Simulation summary

According to r2SCAN+D3(BJ)-ATM, P substituting for N (site 2 of 2) in Zr8Al4CN3 (P-3m1) (1 in 9) has a substitution energy E_sub of 2.14 eV. According to optB88-vdW, Sb_Ti in Ag₃TiF₇ (No. 160) (on 1 of 4 sublattice sites) (remark: doubtful: it includes the strain energy of another functional's geometry) has a substitution energy E_sub of 7.66 eV. According to GGA-PBEsol, Ta_Zr in ZrIr₂ (No. 141) (on 1 of 8 sublattice sites) has a substitution energy E_sub of 0.29 eV. At the r2SCAN meta-GGA level, As_Te (site 1 of 4) in ordered Mg₀.₁₂₅Cd₀.₈₇₅Te (No. 42) (on 1 of 24 sublattice sites) shows a substitution energy E_sub of 1.66 eV.